Calculated properties

Compound	Space group	Case	Theory	Remark	Result
ordered Rb₀.₅Li₀.₅Br	Immm	-	DFT (r2SCAN)	-	average electron effective mass 0.39 m_e
InTaO3	C2/m	-	hybrid DFT (HSE06)	-	computed energy gap 2.2 eV
1T-HfS2	P-3m1	Cu substituting for Hf, 1 in 9	r2SCAN+rVV10	-	a-axis lattice constant 3.614 Å; length of lattice vector c 5.781 Å; average distance from the impurity site to the 6 nearest atoms 2.452 Å; ΔV_atom/V_atom -2.580 %
Zn₄Au₄ScYSr₂	C2/m	-	DFT (r2SCAN)	-	heat of formation -0.7 eV atom⁻¹
CoGeTe	Pbca	neutral tellurium antisite on the cobalt site, 24 atoms per supercell, pure elements as reference	DFT-LDA	doubtful: it includes the strain energy of another functional's geometry	defect formation enthalpy ΔH_f 2.6 eV
PtCo₃Fe	P2₁/m	(010) facet, 3.6 Å thick film	PET-OMat-S (machine-learned potential)	-	surface formation energy 2.3 J/m²
MoNbSe₄	R3m	-	rev-vdW-DF2	-	DOS within ~0.4 eV of E_F 0.406 states/eV per atom
CaMnSi2O6	C2/c	-	DFT (r2SCAN)	not the ground state	a-axis lattice constant 9.944 Å; cell parameter along the b axis 9.107 Å; length of lattice vector c 5.281 Å
Hf₂PSe	R3m	(11-20) facet, 3.6 Å thick film	vdW-DF3-opt2	doubtful: it includes the strain energy of another functional's geometry	surface formation energy 1.4 J/m²
Cu₂PtFe	I-4m2	-	DFT (PBEsol)	-	DOS within ~0.4 eV of E_F 0.707 states/eV per atom; spin polarization P close to the Fermi level -56.74 %; maximum local spin moment 2.948 μB
In₄CuAu	P4/mmm	(101) facet, 14.8 Å thick film	DFT (PBEsol)	-	DOS within ~0.2 eV of E_F 0.401 states/eV per atom
La5Pt2Sn	Fmmm	neutral La vacancy (site 1 of 3), 32-atom cell	rev-vdW-DF2	-	DOS within ~0.4 eV of E_F 1.032 states/eV per atom
TiZnF₆	P-31c	vanadium at the titanium position, substitution level 1/6	DFT (r2SCAN)	-	a-axis lattice constant 4.953 Å; length of lattice vector c 9.201 Å; average distance from the impurity site to the 6 nearest atoms 1.849 Å; ΔV_atom/V_atom -0.550 %
HgCd₂Te₃	Cmc2₁	-	SevenNet-0+D3(BJ) (machine-learned potential)	-	average volume per atom 35 Å³ per atom
Al₂InIr₃	P4/mmm	(110) facet, 4.2 Å thick film	WC	doubtful: it includes the strain energy of another functional's geometry	surface formation energy 2.2 J/m²
NbOBrI₂	C2	neutral vacant iodine site (site 1 of 2), 30 atoms per supercell, pure elements as reference	rVV10	-	defect formation enthalpy ΔH_f 1.9 eV
BiYO₃	R-3	(10-11) facet, 9.8 Å thick film	WC	-	surface formation energy 0.9 J/m²
Au9CuAg2	Cmmm	-	DFT (r2SCAN)	-	heat of formation 0.0 eV atom⁻¹
NbNaRb₂OF₅	I4mm	neutral vacant fluorine site (2-fold site), 30 atoms per supercell, pure elements as reference	WC	doubtful: it includes the strain energy of another functional's geometry	defect formation enthalpy ΔH_f 6.9 eV
Y₂C electride	-	(11-20) facet, 10.7 Å thick film	SG4	doubtful: it includes the strain energy of another functional's geometry	surface formation energy 1.4 J/m²
NaGaBr4	Pnma	neutral Br vacancy (site 2 of 3), 24-atom cell	DFT (PBEsol)	-	net spin magnetic moment per cell 1 μB; maximum local spin moment 0.262 μB
Pd2Te	I4/mmm	(001) surface, 16.5 Å film	vdW-DF3-opt2	-	computed energy gap 0.0 eV
CoNbSi	F-43m	nickel at the cobalt position, substitution level 1/16	EV93	doubtful: the moment doesn't fit the electron count, so bands are partly filled on this k-mesh	net spin magnetic moment per cell 0.552 μB; maximum local spin moment 0.047 μB
CrRb₃H₆	Fm-3m	-	HISS	-	total magnetic moment per atom 0.3 μB/atom